First-principles data

Ta3WN4 [P-6m2, no. 187] by LDA (VWN) => computed band gap 0.00 eV
Sn3GeSi10 [R3m, no. 160] by MACE-MPA-0 (machine-learned potential) => bulk modulus 74 GPa
LaZr3 [P4/mmm, no. 123] by AM05 => formation energy 0.10 eV/atom
Ti3S2Te4 [P3m1, no. 156] by DFT (LDA) => density of states within about 0.2 eV of the Fermi level 0.520 states/eV per atom